| Compound | Symmetry | Case | Functional | Result |
|---|---|---|---|---|
| ZrTiTa₂Si₈ (zirconium titanium tantalum silicide) | Pmm2, no. 25 | - | r2SCAN+SOC | DOS within ~0.4 eV of E_F 0.373 states/eV per atom |
| TiAuAl₂ intermetallic | P4/mmm, no. 123 | point defect Vac_Au⁰, periodic cell with 32 atoms | DFT (PBEsol) | DOS within ~0.4 eV of E_F 0.544 states/eV per atom |
| TaNi₃ intermetallic | Pm3̄n, no. 223 | point defect Cu_Ni, site fraction 1/24 | rev-vdW-DF2 | DOS within ~0.4 eV of E_F 0.809 states/eV per atom |
| MgTiCu4 | F-43m | - | r2SCAN meta-GGA | DOS within ~0.4 eV of E_F 0.623 states/eV per atom |
| YbZn₁₁ intermetallic | I4₁/amd, no. 141 | - | HISS | DOS within ~0.4 eV of E_F 0.161 states/eV per atom |
| A15 Cr₃Ir | - | - | DFT (PBEsol) | DOS within ~0.4 eV of E_F 1.359 states/eV per atom |
| Mg₃ZrCu₈ intermetallic | P3m1, no. 156 | - | HSE12s | DOS within ~0.4 eV of E_F 0.362 states/eV per atom |
| CaLaSe2 | P4/mmm | - | rSCAN | DOS within ~0.4 eV of E_F 0.348 states/eV per atom |
| Ca₂Pd₃Si (calcium palladium silicide) | R3̄m, no. 166 | - | MS-PBEl | DOS within ~0.4 eV of E_F 0.348 states/eV per atom |
| Zr₂CoGe₂ (zirconium cobalt germanide) | C2/m, no. 12 | point defect Hf_Zr (15-fold site), 12.5% Hf doping | DFT (PBEsol) | DOS within ~0.4 eV of E_F 0.664 states/eV per atom |
| Ca2Mg3Ir | P63/mmc | La substituting for Ca, 1 in 12 | HSE06 hybrid DFT | DOS within ~0.4 eV of E_F 0.501 states/eV per atom |
| HfSnS₂Te₂ | P3m1, no. 156 | point defect Sn_Hf⁰, periodic cell with 24 atoms | r2SCAN+rVV10 | DOS within ~0.4 eV of E_F 0.241 states/eV per atom |
| Ti₃VMo₄Pd₄ intermetallic | I4mm, no. 107 | - | r2SCAN+SOC | DOS within ~0.4 eV of E_F 0.621 states/eV per atom; ΔE_mix vs. P4/nmm VMoPd and P4/nmm TiMoPd -3.213 meV/atom |
| FeAl₂ intermetallic | P4/mmm, no. 123 | - | r2SCAN meta-GGA | DOS within ~0.4 eV of E_F 0.369 states/eV per atom; electron spin polarization in an energy window around E_F -9.99 %; largest on-site spin moment 1.561 μ_B |
| FeTa2S6 | C2/m | neutral S vacancy (site 2 of 3), 27-atom cell | r2SCAN+rVV10 | DOS within ~0.4 eV of E_F 0.255 states/eV per atom; electron spin polarization in an energy window around E_F -9.54 %; total magnetic moment per cell 7.937 μ_B; largest on-site spin moment 3.045 μ_B |
| Hf₂Te₃ (hafnium telluride) | R3̄, no. 148 | point defect P_Te, site fraction 1/18 | r2SCAN meta-GGA | DOS within ~0.4 eV of E_F 0.434 states/eV per atom |